CdSe (P63mc), O on Se's site at the I2 stacking fault on (0001), charge 0, relative to its site in the bulk by r²SCAN (VASP) (remark: not checked against measurements) => segregation energy E<sub>seg</sub> (negative if favorable) in locally cubic stacking, 0.4 Å from the fault center on the anion-face side 0.022 eV, segregation energy in a cubic-stacked layer 3.1 Å from the fault centre towards the cation face 0.022 eV, relative energy of the site in a hexagonally stacked layer 4.0 Å from the fault centre towards the anion-terminated face -0.002 eV, relative energy of the site in a hexagonally stacked layer 11.1 Å from the fault centre towards the anion-terminated face 0.000 eV